crystal	system	theory	remark	result
4H-carborundum	defect pair of vanadium incorporated on the Si sublattice and Sc incorporated on the Si sublattice, both on k sites of Si, spin moment 1 μB in charge state -1 and 2 μB in charge state -2	HISS + one-dimensional multiphonon theory with HSE06 coupling	the pair isn't bound at some charges; such values missed their lab check badly, and real capture can be far faster	σ_n(T = 300 K) for direct multiphonon capture of an electron at a defect of charge -1 1.3e-18 cm²
O adatom on Pt(100)	-	transition-state theory on RPBE with r²SCAN+rVV10's prefactor	the same calculation in r2SCAN+rVV10 missed its lab check on barriers	hopping rate per path in the easiest direction at 25 °C 1.8e+07 s⁻¹; hopping rate per path in the easiest direction at 100 °C 2.2e+08 s⁻¹; hopping rate per path in the easiest direction at 250 °C 4.1e+09 s⁻¹; hopping rate per path in the easiest direction at 400 °C 2.1e+10 s⁻¹
m-HfO2 (-111) slab in vacuum (P21/c, 6 cation layers)	with 2 H2O taken up on each face, doped with 2 N for O and 1 O vacancy per 44 Å² cell, dopants in the outermost cation layer	r²SCAN+rVV10	not checked against measurements	layer-resolved mean bond-vector change on doping, cation layer 1 from the dopant side 0.33 angstrom; layer-resolved mean bond-vector change on doping, cation layer 2 from the dopant side 0.05 angstrom; layer-resolved mean bond-vector change on doping, cation layer 3 from the dopant side 0.01 angstrom; layer-resolved mean bond-vector change on doping, cation layer 4 from the dopant side 0.00 angstrom; layer-resolved mean bond-vector change on doping, cation layer 5 from the dopant side 0.00 angstrom; layer-resolved mean bond-vector change on doping, cation layer 6 from the dopant side 0.00 angstrom
hydroxylated α-cristobalite SiO2(101) with 4.9 single silanols per nm²	reaction O-GaMe2* + O3 → O-GaMe(OOOMe)* (oxidant's insertion; following O-H* + GaMe3 → O-GaMe2* + CH4; the grafted Ga is bonded to one O and one OH of the surface), periodic surface cell, 1.63 nm²	HSE06-D3(BJ)//r²SCAN+rVV10	not checked against measurements; a higher saddle may lie on the way; a lower path may exist; one determinant describes ozone poorly; the saddle covers only a later part of the step; the saddle may be that of another motion	activation energy from the start of the reaction path 0.03 eV; ΔE‡ measured from the infinitely separated reactants -0.41 eV
am-InGaZnO4	In atom (bonded to 5 O; 2.64 Å from the defect) at an O vacancy holding two H (charge 0; as one H on metal and a hydroxyl; the missing O was bonded to 3 In; nearest metals In at 2.0 Å, In at 2.2 Å, In at 2.3 Å, Zn at 3.0 Å and In at 3.2 Å)	LAK on r²SCAN geometries	such values missed their lab check, which had only other elements; a learned potential made the glass; includes a lasting rearrangement of the glass	¹¹⁵In NQCC (C_Q) -204 MHz
an As vacancy with added 2 H near the interface of Al2O3 on cation-terminated In0.5Ga0.5As(001)	2.0 Å into the In0.5Ga0.5As from interface 1, the upper cation-terminated (001) face of In0.5Ga0.5As against Al2O3	HISS	one site in one model; the passivant doesn't stay bonded at the defect; includes a wider rearrangement of the stack; its depth differs with its charge; not checked against measurements	total binding energy with respect to 2 isolated H atoms (positive = stable), with the charge state held at +3 5.60 eV; total binding energy with respect to 2 isolated H atoms (positive = stable), with the charge state held at +2 5.49 eV
bilayer of H-MoSeTe (Se-Mo-Te from the bottom) on H-MoSeTe (Te-Mo-Se from the bottom) in AbA BaB stacking	site order: bottom to top, uppercase = anion	HSE06 on r²SCAN+rVV10 geometries	not checked against measurements	calculated VBM–CBM gap 1.19 eV
adsorbate-free Ir (111) facet	surface Ir atom (bonded to 9 Ir, and to Cl of the adsorbate; 0.1 Å above the adsorbate-free surface's top heavy atom) beside intact adsorbed SiMe2Cl2, coverage 0.98 × 10¹⁴ cm⁻²	PBEsol ΔSCF on r²SCAN+rVV10 geometries	its lab check passed, but had no case like this; at best metastable, as a reacted form is lower	E_B(Ir 4f7/2) (E_F = 0, calibrated to one experimental line) 60.50 eV; E_B(Ir 4f7/2) − E_B(substrate Ir 4f7/2) -0.30 eV